* (110)-oriented SrCa$_2$LaIr surface [No. 123], SrLaIr termination above 2 Ca and, on the other side, 2 Ca termination above SrLaIr: r2SCAN meta-GGA average surface energy 0.74 J m-2, mean tensile surface stress τ (in-plane average) 0.6 N/m
* (010)-oriented potassium vanadium trioxide surface [No. 57], O termination above K, from the bulk band edges: HSE06 hybrid DFT IP 7.84 eV
* 4H-SiC [P63mc], As on Si's site next to As on Si's site: HSE06 hybrid DFT (remark: shallow levels aren't counted) most positive stable net charge 2 e
* pyrochlore thulium dititanate, Tm self-interstitial ($\mathrm{Tm_{i}}$), at the chemical potential limit most favorable to the defect: r²SCAN with HSE06 band edges (remark: further charges may be stable) formation energy ΔE$_f$ with the Fermi level at the center of the bandgap 1.69 eV